Simulation summary

At the PBEsol ΔSCF on r²SCAN+rVV10 geometries level, an Al atom (bonded to O and 2 C, and to N of the surface) of intact adsorbed AlMe2(OiPr) on AlN(0001), with NH2 on three in four of the top Al atoms and NH3 on the rest (coverage 1.00 per nm²) (remark: not checked against measurements; the slab has an unscreened polarization field) shows a core-level Al 2p3/2 binding-energy shift (relative to Al bonded to O and 2 C in gaseous AlMe2(OiPr)) of -2.74 eV.
According to transition-state theory on rev-vdW-DF2//r²SCAN+rVV10, tetrakis(dimethylamido)hafnium adsorbed on a full inhibitor layer of butylphosphonic acid (bound by BuPO3H2 + OH* → PC4H10O3* + H2O; 4.7 per nm²) on amorphous Ta2O5 with 4.7 OH per 100 Å² of surface (1.27 nm² cell) (remark: not checked against measurements; one patch of a glass that a learned potential made; the slab has a lower form; with estimated vibrations) has a log10 of the rate constant of molecular desorption in s⁻¹ (150 °C) of 12.9.